DFT results

Compound  Symmetry  System  Theory  Remark  Result
corundum (Al₂O₃)  -  Cl_O–Cl_O pair, charge +1, spin 1/2, about C1 symmetry, nucleus: O with 4 Al at 1.80 to 2.01 Å, 1.8 Å from the atom with the most spin  r2SCAN on HSE06 geometries  this charge is never the stable one; the sign means little, as η is near 1  quadrupole coupling eQVzz/h of ¹⁷O -1.60 MHz
monoclinic ZrO₂  P2₁/c  La_Zr–Ti_Zr pair, charge -2, spin 1/2, about C1 symmetry, nucleus: O with 2 Zr at 2.03 to 2.06 Å and 1 Ti at 2.10 Å, 2.1 Å from the atom with the most spin  r2SCAN on HSE06 geometries  -  quadrupole coupling eQVzz/h of ¹⁷O -0.39 MHz; net spin on the atom (in its Voronoi cell) 0.011 electrons
wurtzite ZnO  P63mc  Cu on Zn's site next to Na on Zn's site, charge 0, spin 1, about Cs symmetry, nucleus: O with 1 Cu at 1.89 Å and 3 Zn at 2.02 to 2.04 Å, 1.89 Å from the atom with the most spin, mean of 2 alike  r2SCAN on HSE06 geometries  -  quadrupole coupling eQVzz/h of ¹⁷O -3.41 MHz; net spin on the atom (in its Voronoi cell) 0.208 electrons
rutile GeO2  P42/mnm  vanadium (V, which isn't a vacancy) on Ge's site, charge 0, spin 1/2, about D2h symmetry, nucleus: O with 3 Ge at 1.87 to 1.92 Å, 3.45 Å from the atom with the most spin, mean of 4 alike  r2SCAN on HSE06 geometries  -  quadrupole coupling eQVzz/h of ¹⁷O 7.83 MHz; net spin on the atom (in its Voronoi cell) 0.002 electrons
rutile SnO2  P42/mnm  Ta on Sn's site next to Zn on Sn's site, charge +1, spin 1, about C1 symmetry, nucleus: O with 2 Sn at 2.19 to 2.21 Å and 1 Zn at 2.22 Å, 2.88 Å from the atom with the most spin  r2SCAN on HSE06 geometries  -  quadrupole coupling eQVzz/h of ¹⁷O -11.4 MHz; net spin on the atom (in its Voronoi cell) 0.818 electrons
monoclinic HfO2  P21/c  Ba on Hf's site next to N on O's site, charge +2, spin 1/2, on the O site with 3 Hf at a mean 2.08 Å, about C1 symmetry, nucleus: O with 3 Hf at 2.10 to 2.16 Å, 2.65 Å from the atom with the most spin  r2SCAN on HSE06 geometries  -  quadrupole coupling eQVzz/h of ¹⁷O 1.04 MHz; net spin on the atom (in its Voronoi cell) 0.018 electrons
MgO  Fm-3m  B on Mg's site next to interstitial H, charge +1, spin 1/2, about Cs symmetry, nucleus: O with 5 Mg at 1.99 to 2.07 Å, 2.79 Å from the atom with the most spin, mean of 2 alike  r2SCAN on HSE06 geometries  this charge is never the stable one  quadrupole coupling eQVzz/h of ¹⁷O 1.16 MHz; net spin on the atom (in its Voronoi cell) 0.026 electrons
alpha-quartz SiO2  P3221  S on O's site next to interstitial Na, charge 0, spin 1/2, about C1 symmetry, nucleus: O with 2 Si at 1.59 to 1.73 Å and 1 Na at 2.48 Å, 1.73 Å from the atom with the most spin  r2SCAN on HSE06 geometries  -  quadrupole coupling eQVzz/h of ¹⁷O -4.40 MHz; net spin on the atom (in its Voronoi cell) 0.123 electrons
HfSiO4  I41/amd  vacancy of Si, charge +2, spin 2, about Cs symmetry, nucleus: O with 1 O at 1.32 Å and 1 Hf at 2.27 Å, 6.44 Å from the atom with the most spin  DD-PBE0 on HSE06 geometries  a lower, rearranged state exists; the state is in doubt; the sign means little, as η is near 1  quadrupole coupling eQVzz/h of ¹⁷O 14.5 MHz
ordered Hf₀.₅Zr₀.₅O₂  Pc  C_O–Y_Hf pair, polar orthorhombic phase, Hf and Zr in alternate (001) planes, charge 0, spin 1/2, on the O site with 2 Hf and 2 Zr at a mean 2.19 Å, about C1 symmetry, nucleus: O with 2 Zr at 1.99 to 2.15 Å and 1 Y at 2.25 Å, 2.62 Å from the atom with the most spin  PBEsol on HSE06 geometries  this charge is never the stable one; the sign means little, as η is near 1  quadrupole coupling eQVzz/h of ¹⁷O 0.89 MHz
bixbyite In₂O₃  -  Rh_In, charge +2, spin 1, on the In site with 6 O at a mean 2.18 Å, about Ci symmetry, nucleus: O with 1 Rh at 2.02 Å and 3 In at 2.22 to 2.28 Å, 2.02 Å from the atom with the most spin, mean of 2 alike  r2SCAN on HSE06 geometries  -  quadrupole coupling eQVzz/h of ¹⁷O -5.09 MHz; net spin on the atom (in its Voronoi cell) 0.015 electrons
zircon-type ZrSiO₄  -  V_O–V_O pair, charge -1, spin 1/2, about C2 symmetry, nucleus: O with 1 Si at 1.61 Å and 2 Zr at 2.21 to 2.24 Å, 2.24 Å from the atom with the most spin, mean of 2 alike  r2SCAN on HSE06 geometries  this charge is never the stable one; the sign means little, as η is near 1  quadrupole coupling eQVzz/h of ¹⁷O 2.56 MHz